crystal  case  method  remark  transition level above valence band of 4H-SiC (+2/+1) [eV]  transition level above valence band of 4H-SiC (+1/0) [eV]
O interstitial at SiO₂/4H-SiC interfaces on the two polar faces  0.7 Å into the amorphous SiO2 from interface 1, the Si face, (0001), of 4H-SiC against SiO2, bonded to 1 C + 1 Si at charge +2, bonded to 1 Si at charge -2  DFT-r2SCAN  one site in one model; a metastable level in HSE06; the same calculation in HSE06 missed its lab check  0.18  0.15